DFT results

According to r2SCAN meta-GGA, a (01-12)-oriented surface of RuCaBa3O6 (space group R-3c, No. 167) (terminated by O over BaCa, from the bulk band edges) has an EA of 2.22 eV.
At the HSE06 hybrid DFT level, a (01-12)-oriented surface of CrFeO3 (space group R-3, No. 148) (terminated by 2 O over Fe, from the bulk band edges) shows an EA of 3.70 eV.